DFT results

gaseous SiPhCl2, name: dichloro(phenyl)silicon by binary-encounter-Bethe (BEB) theory on Hartree-Fock orbitals with an ωB97M-V threshold (remark: not checked against measurements) -> electron-impact ionization rate coefficient (Maxwellian electrons, kT = 2 eV) 6.5e-16 m³/s, electron-impact ionization rate coefficient (Maxwellian electrons, kT = 3 eV) 4.6e-15 m³/s, electron-impact ionization rate coefficient (Maxwellian electrons, kT = 5 eV) 2.8e-14 m³/s, electron-impact ionization rate coefficient (Maxwellian electrons, kT = 10 eV) 1.5e-13 m³/s
gaseous TiCl(NH2)3, name: triamidochlorotitanium by ωB97M-V//ωB97X-D3(BJ) (remark: not checked against measurements) -> vertical ionization energy 9.71 eV, adiabatic ionization energy 8.69 eV, vertical electron affinity 0.04 eV, adiabatic electron affinity 0.97 eV, anion vertical detachment energy 1.57 eV
clean tungsten (110) surface, dichlorobis(cyclopentadienyl)hafnium adsorbed, supercell area 1.13 nm², p_gas = 10 Pa by transition-state theory on optB88-vdW//r²SCAN+rVV10 (remark: not checked against measurements; the adsorbed molecule has a nearly broken bond) -> log10 of the equilibrium fractional coverage by the intact molecule, ignoring reactions (250 °C) 0.0
reaction CHFBrI(g) → CHBrI(g) + F(g) by CCSD(T)//ωB97X-D3(BJ) (remark: not checked against measurements) -> bond dissociation energy at 0 K 4.48 eV
Ag migration along the Σ9 (221)[1-10] symmetrical tilt grain boundary in fcc Cu by PBEsol (remark: the same calculation in r2SCAN missed its lab check; may depend on the cell's width) -> migration barrier of the pair of substitutional Ag and a vacancy on Cu sites (along [1-10]) 0.77 eV
amorphous indium gallium oxide with an atomic In:Ga ratio of 1:2, O atom (bonded to 2 In and 2 Ga; 2.32 Å from the defect) at an O vacancy (charge 0; the missing O was bonded to 2 In and 1 Ga; nearest metals Ga at 1.6 Å, In at 1.9 Å, In at 2.4 Å, Ga at 3.0 Å and Ga at 3.4 Å) by LAK on r²SCAN geometries (remark: such values missed their lab check; a learned potential made the glass) -> quadrupole coupling C_Q of ¹⁷O 3.26 MHz
the reaction Ni(Me-amd)2* → Ni(Me-amd)* + Me-amd* on Ni/Si-terminated NiSi(111), Me-amd: N,N'-dimethylacetamidinate by rev-vdW-DF2 (remark: this method puts whole depositions too far uphill) -> reaction energy (each species adsorbed separately) -1.25 eV
gas-phase ion-pair formation e⁻ + Nb(NtBu)(OH)3 → Nb(NtBu)(OH)2⁺ + OH⁻ + e⁻ by ωB97M-V//ωB97X-D3(BJ) (remark: not checked against measurements) -> thermochemical threshold energy at 0 K 10.09 eV
an extra Cu atom in amorphous HfO2, charge +1, Fermi level at mid-gap, mean over cells' lowest sites by r2SCAN (remark: not checked against measurements; a learned potential made the glass; the glass settled further in some cells) -> solution energy (against bulk Cu) 0.89 eV, solution energy (against a free Cu atom) -3.00 eV
gaseous SnCl2(NMe2)2, name: dichlorobis(dimethylamido)tin by ωB97X-D3(BJ) -> Hirshfeld charge on the Sn atom 0.61 e, Hirshfeld charge on each Cl atom -0.20 e, Hirshfeld charge on each dimethylamido ligand -0.10 e
H-transfer step from adsorbed NH2N to the Ru(10-15) surface, NH2N* → NHN* + H* by RPBE//rev-vdW-DF2 (remark: not checked against measurements) -> reaction energy (each species adsorbed separately) -0.81 eV
pristine RuAl (110) facet, surface Ru atom (bonded to 6 Al and 4 Ru, and to O and Ru of the adsorbate; 0.1 Å below the adsorbate-free surface's top heavy atom; one of 2 alike) beside reacted RuO4 (split into O2Ru (on Al and Ru) and 2 × O (on Al and Ru)), coverage = 1.00/nm2 by r²SCAN ΔSCF on r²SCAN+rVV10 geometries (remark: its lab check passed, but had no case like this; its calibration, in a metal, may not carry over; other products may be lower) -> core-level Ru 3d5/2 binding energy (from the Fermi level, calibrated to one measured line) 279.00 eV
isolated neutral Na–Pt diatomic system, lowest-energy state found, μ > 0 for Pt(δ+) polarity by scalar-relativistic r²SCAN -> dipole moment (0.6 Å apart) 0.69 D, dipole moment (0.7 Å apart) 1.25 D, dipole moment (0.8 Å apart) -2.56 D, dipole moment (0.9 Å apart) -2.53 D, dipole moment (1 Å apart) 2.44 D, dipole moment (1.1 Å apart) 2.09 D
Al(CH3)3(a) → Al(CH3)2(a) + CH3(a) at the Al-terminated Al3Ti(110) surface by harmonic transition-state theory on r²SCAN+rVV10//rev-vdW-DF2 (remark: the same calculation in rev-vdW-DF2 missed its lab check on barriers; no saddle, as the path falls straight to the products; further bonds break past the saddle) -> log10 of the forward rate constant in s⁻¹ (200 °C) 12.6, log10 of the forward rate constant in s⁻¹ (300 °C) 12.7, log10 of the forward rate constant in s⁻¹ (400 °C) 12.8, log10 of the backward rate constant in s⁻¹ (300 °C, per site at unit coverages) 11.3, log10 of the reaction probability per collision from the gas (300 °C) 0.0
surface reaction C2(ad) → 2 C(ad) on the (Co,Si)-terminated CoSi(100) slab by rev-vdW-DF2 (remark: this method missed its lab check; the surface itself rearranges) -> activation barrier from the adsorbed reactant 2.15 eV
monoclinic gallia, Sb replacing Ga, oct. Ga site, uncharged, defect conc. 1E20/cm³ by HSE06 (partly with r²SCAN force constants) + T-matrix and Boltzmann transport (remark: the same calculation in r2SCAN missed its lab check; the longest shear waves are probably too slow) -> mean phonon-defect scattering rate (1 THz) 0.69 ns⁻¹
amorphous In-Ga-Zn oxide (In:Ga:Zn = 5:1:3), O atom (bonded to 3 In and 1 Zn; to 3 In without the defect; 3.89 Å from the defect) at an O vacancy (charge +2; the missing O was bonded to 2 In, 1 Ga and 1 Zn; nearest metals In at 2.3 Å, In at 2.3 Å, Zn at 2.5 Å, Ga at 2.9 Å and In at 3.3 Å) by r2SCAN (remark: not checked against measurements; a learned potential made the glass; the structure isn't a minimum in HSE06; includes a lasting rearrangement of the glass; without the cell's charged background, about 0.2 eV higher per unit of positive charge; with the core hole its sign may differ) -> initial-state O 1s binding-energy shift (relative to its element's mean in the defect-free film) -0.47 eV, initial-state O 1s binding-energy shift (relative to the same atom without the defect) 0.34 eV
FSG (SiOF) with 7 at.% F (modeled as Si36F8O68), reaction Si-F + HF → Si-F + HF of one molecule with one Si-F bond, one representative site, reacting bond 1.58 Å, attacked Si coordinated by F (1.58 Å) and 3 O (1.60, 1.61, 1.61 Å), leaving F by 1 Si by PBE0-D3(BJ) on r²SCAN+rVV10 geometries (remark: the glass is a bond-switching model) -> calculated gap of the cell at Γ (before the molecule comes) 8.46 eV, calculated gap of the cell at Γ (with the molecule beside it, before it reacts) 8.47 eV, calculated gap of the cell at Γ (at the transition state) 8.33 eV, calculated gap of the cell at Γ (in the product) 8.46 eV
ordered Hf0.5Zr0.5O2 (space group Pc), pair made of a H interstitial defect and F replacing O, ferroelectric orthorhombic phase with alternating (001) planes of Hf and Zr, q = -2, at the O site neighboring 2 Zr at 2.04–2.16 Å and 1 Hf at 2.13 Å by r2SCAN (remark: such values missed their lab check) -> initial-state O 1s binding-energy shift from the perfect crystal (one atom 2.2 Å from the defect's centre) -0.41 eV, initial-state O 1s binding-energy shift from the perfect crystal (one atom 2.5 Å from the defect's centre) -0.04 eV, initial-state O 1s binding-energy shift from the perfect crystal (one atom 2.6 Å from the defect's centre) -0.35 eV, initial-state O 1s binding-energy shift from the perfect crystal (one atom 2.8 Å from the defect's centre) -0.17 eV, initial-state O 1s binding-energy shift from the perfect crystal (one atom 2.9 Å from the defect's centre) -0.29 eV, initial-state O 1s binding-energy shift from the perfect crystal (one atom 3.0 Å from the defect's centre) -0.35 eV
diamond (carbon), Al on a lattice site, charge 0, spin 1/2, about C3v symmetry, nucleus: Al with 4 C at 1.77 to 1.84 Å, part of the defect, 1.84 Å from the atom with the most spin by DD-PBE0 on HSE06 geometries -> quadrupole coupling eQVzz/h of ²⁷Al 21.3 MHz, net spin on the atom (in its Voronoi cell) 0.060 electrons
displacement of one H2O from [Pd(H2O)4]²⁺(aq) by C6H4N3⁻(aq) to form [Pd(C6H4N3)(H2O)3]⁺(aq), ligand, in any protonation state: benzotriazole by r²SCAN-D4/SMD//B3LYP-D4 with 12 explicit outer waters (remark: the same calculation in ωB97M-V/SMD missed its lab check; the method's mean absolute error on like measurements is 1.9 log units; a structure keeps a stray imaginary mode) -> log10 of the binding constant at 25 °C 12.9
zinc-blende indium(III) phosphide, Cu replacing In, charge-state-specific ground-state geometry by HSE06 -> lowest principal value of the elastic dipole (positive if it expands the crystal) (charge -1, Fermi level at the valence band top) -9.9 eV, middle principal value of the elastic dipole (positive if it expands the crystal) (charge -1, Fermi level at the valence band top) -5.8 eV, highest principal value of the elastic dipole (positive if it expands the crystal) (charge -1, Fermi level at the valence band top) -5.8 eV
zinc-blende SiC (3C, F-43m) with 6.25% P substitution on the Si sublattice (3.0×10²¹ dopants/cm³), periodic dopants in the neutral charge state, lattice vectors of the r2SCAN-relaxed undoped host, spin-orbit effects omitted by r2SCAN (remark: not checked against measurements) -> number of free electrons per dopant 1
amorphous Ga-Zn oxide (Ga:Zn = 1:2), metal with the most spin at an O vacancy (charge +1) by HSE06 on r²SCAN geometries (remark: not checked against measurements; a learned potential made the glass; the isotropic part lacks core polarization; such forms are almost never the stable ones; some sites may ionize in a larger cell; some sites aren't minima in HSE06) -> isotropic ⁶⁷Zn hyperfine coupling (mean over 8 sites where that is Zn) 311 MHz, isotropic ⁶⁷Zn hyperfine coupling (lowest of 8 sites where that is Zn) 194 MHz, isotropic ⁶⁷Zn hyperfine coupling (highest of 8 sites where that is Zn) 559 MHz, scatter (1σ) of the isotropic ⁶⁷Zn hyperfine coupling (over 8 sites where that is Zn) 112 MHz
IGZO (space group P2/m), Zn vacancy defect, Ga and Zn ordered in rows, charge +1, spin 1/2, about C1 symmetry, nucleus: Zn with 5 O at 1.95 to 2.21 Å, 2.87 Å from the atom with the most spin by HSE06 (remark: the state is in doubt; the isotropic part lacks core polarization) -> isotropic ⁶⁷Zn hyperfine coupling a -0.45 MHz, axial ⁶⁷Zn hyperfine coupling b (A∥ = a + 2b) 1.58 MHz
solid Co(iPr-amd)2, molecular crystal, C2/c, Z = 2 (primitive cell), ordered model of the disordered structure by r²SCAN+rVV10//rev-vdW-DF2 (remark: the same calculation in rev-vdW-DF2 missed its lab check on differences between like compounds) -> static sublimation energy (no vibrations) 127.2 kJ/mol, sublimation enthalpy at 298 K 123.2 kJ/mol
rearranged form of hydroxylated hexagonal La2O3(0001), with OH, after adsorbing 3.3 HF per nm², removal of one surface atom as LaF3(g), 1.20 nm² cell by rev-vdW-DF2//r²SCAN+rVV10 (remark: not checked against measurements; a rebuilt layer, which a real surface needn't reach; an upper bound) -> removal energy (at the easiest site found, with any ligands taken from the surface) 5.76 eV
CHClBr⁺ formation from gas-phase CHClBr2 (e⁻ + CHClBr2 → CHClBr⁺ + Br + 2e⁻) by ωB97M-V//ωB97X-D3(BJ) -> thermochemical threshold energy at 0 K 10.58 eV
bare alpha-Al2O3 (0001), surface Al atom (bonded to 3 O, and to Cl of the adsorbate; 0.3 Å above the adsorbate-free surface's top heavy atom) beside reacted SiCl4 (split into Cl3Si (on Al and O) and Cl (on Al)), coverage = 0.73/nm2 by PBEsol ΔSCF on r²SCAN+rVV10 geometries (remark: its lab check passed, but had no case like this; other products may be lower) -> core-level Al 2p3/2 binding-energy shift (relative to the substrate's own line) 0.30 eV
gas-phase reaction Ni(CH2CHCH2)Cp → NiCp + CH2CHCH2 by a collision-limit estimate on ωB97M-V//PBE0-D3(BJ) with Lindemann falloff (remark: not checked against measurements; unsure, as CCSD(T) disagrees) -> log10 of an upper bound on the rate constant in s⁻¹ (300 °C, in 100 Pa of N2) -5.3
perovskite SrTiO3 with 1 Sr replaced by Ba in a supercell of 4 formula units, (111) film clamped to the lattice of SrRuO3, space group Pm, pseudocubic axes a ≤ b ≤ c by PBEsol (remark: not checked against measurements; functionals disagree on how polar it is; for one orientation of the dopants; the cell is polar, so this may be a frozen ferroelectric's response; omits the quantum motion that keeps real SrTiO3 non-polar; includes local shifts around the defects) -> ionic polarization from formal charges 15.4 μC/cm²
gas-phase dissociative ionization e⁻ + ZnMe(NSi2H6) → Zn(NSi2H6)⁺ + CH3 + 2 e⁻ by r²SCAN-D4//ωB97X-D3(BJ) (remark: not checked against measurements) -> thermochemical threshold energy at 0 K 11.37 eV